Q: What does r²SCAN+rVV10 give for stibnite Sb2S3 (Pnma, orthorhombic) (+1.5% shear strain between [001] and [010])?
A: The mean electron mass is 0.40 electron masses.

Q: What does HSE06 give for CrGeF4 (C2/c, monoclinic) (remark: not the ground state)?
A: The mean electron mass is 1.78 electron masses.

Q: What does HSE06 give for H4MnAs3NS6 (R3, rhombohedral)?
A: The mean electron mass is 0.88 electron masses.

Task: estimate the r2SCAN result for LiSn2Cl5 (lithium tin chloride) (P1, triclinic) (+3% biaxial strain in the (001) plane).
Answer: mean electron mass 1.14 electron masses

Task: estimate the PBEsol result for CdCu2SiS2Se2 (C2, monoclinic) (+1.5% shear strain between [100] and [010]).
Answer: mean electron mass 0.11 electron masses

Task: estimate the r2SCAN result for CO2 (Cmce, orthorhombic).
Answer: mean electron mass 0.70 electron masses

Q: What does r²SCAN+D3(BJ) give for NbOBr2I (C2) (remark: doubtful)?
A: The mean electron mass is 3.84 electron masses.

Q: What does HSE06 give for CdHgZn2Te4 (cadmium mercury zinc telluride) (Pm, monoclinic) (+1.2% biaxial strain in the (001) plane)?
A: The mean electron mass is 0.08 electron masses.